r2SCAN+rVV10 predicts that a neutral nitrogen vacancy in Pr₇UN₈ in Fm-3m (N-rich) has a formation energy of 3.0 eV. DFT-r2SCAN predicts that a neutral oxygen vacancy in cubic NaWO₃ (O-rich) has a formation energy of 6.3 eV. r2SCAN+rVV10 gives a neutral In vacancy in Bi3InS6 in P21/m (In-rich) a formation energy of 4.3 eV. DFT-r2SCAN predicts that a neutral oxygen vacancy in LiScO₂ in I4₁/amd (O-rich) has a formation energy of 7.2 eV. DFT-r2SCAN gives a neutral oxygen vacancy in 6H-Ba₃ZnSb₂O₉ (O-rich) a formation energy of 3.3 eV. r2SCAN+rVV10 predicts that a neutral Ta vacancy in Cs2TaNiS4 in C2/c (Ta-rich) has a formation energy of 5.5 eV. DFT-r2SCAN predicts that a neutral calcium vacancy in CaAu in Cmcm (Ca-rich) has a formation energy of 2.4 eV. DFT-r2SCAN predicts that a neutral Si vacancy in BaSiO3 in C2/c (Si-rich) has a formation energy of 11.5 eV. DFT-r2SCAN predicts that a neutral O vacancy in Ba3SiO5 in I4/mcm (O-rich) has a formation energy of 6.2 eV. DFT-r2SCAN gives a neutral cadmium vacancy in Cd₅OS₄ in I-4m2 (Cd-rich) a formation energy of 3.8 eV. DFT-r2SCAN predicts that a neutral indium vacancy in In₃AsSe₆ in P-1 (In-rich) has a formation energy of 2.6 eV. DFT-r2SCAN gives a neutral zinc vacancy in Y₆Pd₂Zn in Immm (Zn-rich) a formation energy of 1.6 eV.